First-principles data

1. beta-Ga$_{2}$O$_{3}$ [C2/m], carbon incorporated on the oxygen sublattice complexed with nitrogen incorporated on the oxygen sublattice, charge 0, spin 1/2, on the O site with 3 Ga at a mean 1.87 Å and the O site with 3 Ga at a mean 1.87 Å, about Cs symmetry, nucleus: Ga with 3 O at 1.83 to 1.84 Å and 1 N at 1.97 Å, 2.75 Å from the atom with the most spin, mean of 2 alike: PBEsol on HSE06 geometries (remark: this charge is never the stable one; the isotropic part lacks core polarization) isotropic hf interaction constant a of ⁶⁹Ga 190 MHz, dipolar hyperfine coupling T(⁶⁹Ga) (A∥ = A$_{iso}$ + 2T) 12.7 MHz
2. first transition state in the aqueous cleavage of the Si-O bond of Si(OSiH3)2(CH3)-OSiH3 (a cluster model of a low-k organosilicate) by NH2O⁻, 3 further explicit waters, etchant at 1 mol/L, associative path; at this point: Si-O forms: B3LYP-D4/C-PCM Si–O(leaving group) distance 1.646 angstrom, imag. freq. (abs. value) 96 cm^-1, forming Si–O bond distance 2.617 angstrom, angle of the bond being formed to the leaving-group bond 76 °
3. carbon-doped oxide (SiCOH) with one CH3 for every three Si (amorphous Si$_{30}$C$_{10}$O$_{55}$H$_{30}$ model), reaction Si-CH3 + NH3 → Si-NH2 + CH4 of one molecule with one Si-CH3 bond, for one 1.84 Å Si–C bond selected for low transition-state energy, attacked Si coordinated by 3 O and 1 C, leaving C by 3 H and 1 Si, at 107°, 113° and 114° to the breaking bond: r2SCAN+rVV10 (remark: this method missed its lab check on reaction energies; the glass is a bond-switching model) Gibbs free energy of reaction at 25 °C with the byproduct released to the gas phase and each gas at 1 bar -0.74 eV, Gibbs free energy of reaction at 400 °C with the byproduct released to the gas phase and each gas at 1 bar -0.71 eV, Gibbs free energy of reaction at 900 °C with the byproduct released to the gas phase and each gas at 1 bar -0.66 eV
4. amorphous SiO$_{2}$ surface with an OH density of 4.1 nm⁻², tricarbonyl(trimethylenemethane)ruthenium adsorbed on a full inhibitor layer of butylphosphonic acid (bound by BuPO3H2 + OH* → PC4H10O3* + H2O; 3.4 per nm²), less one molecule per cell,, surface cell area 1.45 nm²: rev-vdW-DF2//r2SCAN+rVV10 (remark: not checked against measurements; one patch of a glass that a learned potential made; the slab has a lower form) adsorption energy of the intact molecule, negative when bound -0.60 eV
5. polar orthorhombic (Pca21) Hf0.5Zr0.5O2 with Gd on 12.5% of the cation sites and compensating vacancies on 3.12% of the O sites, stress-free, one quasi-random Hf14Zr14Gd4O62 cell: r2SCAN+rVV10 (remark: not checked against measurements) tr(ε$_{∞}$)/3 4.76
6. a-MoO$_{3}$ surface (4.1 OH nm⁻²) representing the native oxide of molybdenum, reaction Si(nPr)(OMe)3 → Si(nPr)(OMe)2* + OMe* (Si(nPr)(OMe)3 = trimethoxy(propyl)silane), surface cell area 1.46 nm²: rev-vdW-DF2//r2SCAN+rVV10 (remark: r2SCAN+rVV10 missed its lab check on barriers; from a constrained structure, not a true saddle; one patch of a glass that a learned potential made) ΔE‡ (from the adsorbed state) 0.59 eV, ΔE‡ relative to the separated reactants -0.39 eV
7. InGaZnO$_{4}$ in the amorphous state, In atom (with a share of the trapped electrons; neighbours O at 2.03, 2.13, 2.44 and 2.56 Å; nearest metal In at 2.98 Å; 3.06 Å from the defect) at interstitial H (charge -1; as a hydroxyl; nearest metals Zn at 2.4 Å, Zn at 2.4 Å, Zn at 2.4 Å, Zn at 2.9 Å and Zn at 3.0 Å): r2SCAN (remark: not checked against measurements; a learned potential made the glass; metals trap two of the electrons, and in HSE06 such forms are almost never as stable as charge +1; includes a lasting rearrangement of the glass; without the cell's charged background, about 0.2 eV higher per unit of positive charge; with the core hole its sign may differ) In 1s BE shift (initial state only) vs. mean In BE of the defect-free film 0.03 eV, In 1s BE shift (initial state only, same atom, defective minus pristine) 0.10 eV
8. gaseous CF3COMe⁻, doublet, anion of: 1,1,1-trifluoroacetone: ωB97X-D3(BJ) Hirshfeld charge summed over the atoms of the CH$_{3}$ moiety -0.12 e, q$_{min}$ (Hirshfeld, one C atom without attached H) -0.14 e, maximum partial charge (Hirshfeld) on one C with no bonded H neighbors 0.14 e, Hirshfeld charge on O -0.44 e, minimum Hirshfeld charge on a single F atom -0.17 e, max. Hirshfeld charge on one F atom -0.12 e